{"formula": "amorphous InGaO_x (In/Ga = 1/1)", "case": "O atom (bonded to 2 In and 2 Ga; to 1 In and 2 Ga without the defect; 3.07 Å from the defect) at an O vacancy (charge 0; the missing O was bonded to 2 In and 1 Ga; nearest metals Ga at 1.6 Å, In at 2.0 Å, In at 2.3 Å, In at 3.6 Å and In at 3.7 Å)", "xc": "r2SCAN meta-GGA", "remark": "such values missed their lab check; a learned potential made the glass", "¹⁷O quadrupole coupling constant (C_Q) [MHz]": 3.82, "EFG tensor asymmetry": 0.57}
{"formula": "amorphous GaZnO_x (Ga/Zn = 1/2)", "case": "O atom (bonded to 1 Ga and 3 Zn; 3.29 Å from the defect) at an O vacancy (charge 0; the missing O was bonded to 1 Ga and 3 Zn; nearest metals Zn at 1.4 Å, Ga at 1.7 Å, Zn at 2.5 Å, Zn at 2.7 Å and Zn at 2.8 Å)", "xc": "r2SCAN meta-GGA", "remark": "such values missed their lab check; a learned potential made the glass; the sign means little, as η is near 1", "¹⁷O quadrupole coupling constant (C_Q) [MHz]": -2.39, "EFG tensor asymmetry": 0.98}